Computed values

Formula	Symmetry	Functional	Result
MoTi23N25Br12F11	Pmm2, no. 25	r²SCAN+rVV10	formation energy per atom -1.95 eV per atom
Rb2CN2	Immm, no. 71	r²SCAN+rVV10	rigidity modulus 5 GPa; Young's modulus (Y) 14 GPa
Th(CN2)2	Fddd	r2SCAN	magnetic moment 0.00 μ_B/atom
Th2GeO6	Ccce, no. 68	G0W0@r²SCAN (with r²SCAN's spin-orbit coupling added)	computed lowest direct energy gap at the G0W0 level including spin–orbit interaction 6.73 eV; computed minimum direct gap minus fundamental gap from G0W0 with spin-orbit coupling 0.00 eV